{"formula": "FeCuO3(0001)", "sg": "R-3, #148", "case": "9.1 Å slab", "xc": "r²SCAN", "remark": "not the ground state", "work function [eV]": 5.23}
{"formula": "delafossite PdCoO2", "case": "Sc_Co center, 1/7 substitution", "xc": "OFR2", "remark": "doubtful: it includes the strain energy of another functional's geometry", "ΔE_sub [eV]": -4.56}